1. LaC$_{2}$ [#140]: r²SCAN mass per unit volume 5.56 g/cc, E$_{hull}$ (compound itself excluded from the hull) 431 meV atom⁻¹, energy of cohesion 6.28 eV per atom, DOS at the Fermi level 0.71 per eV per atom [measured: LaC2 (CaC2 type, I4/mmm): density = 5290 kg/m³]
2. Ag$_{15}$Li$_{5}$Po$_{3}$ [#147], neutral $\mathrm{V_{Li}}$ center: r²SCAN total magnetic moment difference (cell with one vacancy minus perfect cell) 0.00 Bohr magnetons
3. Cu$_{31}$S$_{16}$(101) [#1], slab: large: RPBE hydrogen adsorption energy calculated with the RPBE functional 0.14 eV
4. B$_{2}$SO$_{6}$(110) [#14]: r2SCAN+rVV10 specific surface energy 0.26 J m⁻²
5. Ga$_{2}$IrMn [#139]: r²SCAN bulk modulus K 156 GPa
6. Al$_{3}$Ag$_{2}$NaF$_{12}$ [#63]: HSE06 net magnetization 0.00 μB per atom
7. TlInCl2 [P4mm]: r2SCAN+rVV10 net magnetization 0.00 μB per atom
8. NbScSr$_{2}$O$_{6}$ [#14]: G0W0 with spin-orbit coupling calculated energy gap 5.09 eV
9. L12 TiPt3 [Pm-3m]: r²SCAN heat of formation -0.92 eV per atom
10. PdCd$_{7}$Hg$_{8}$O$_{16}$ [#12]: HSE06 mass per unit volume 8.94 g/cc, E$_{hull}$ (compound itself excluded from the hull) 39 meV atom⁻¹
11. Ta$_{2}$TlS$_{4}$ [#26]: r²SCAN V/N 22.7 A^3/atom
12. Be2B2O5 [Fdd2]: r²SCAN V/N 8.1 A^3/atom